When a shorted capacitor of polar (Pca21) Hf0.5Zr0.5O2 (111) between Rh(111) electrodes (6 cation planes thick, ordered alloy, fcc Rh strained to fit the film, abrupt single-domain model, polarization counted from cubic fluorite, polarized from bottom to top, with one O vacancy just under cation plane 6 from the bottom (by its place in the cubic fluorite), on a site that is fourfold in the bulk, one per 45 Å², neutral cell) is calculated with r2SCAN+rVV10 (remark: not checked against measurements), the distance from the emptied site to the nearest Zr (after relaxation) is 2.36 Å, the distance from the emptied site to the nearest O (after relaxation) is 2.10 Å and the distance from the emptied site to the nearest Hf (after relaxation) is 2.34 Å.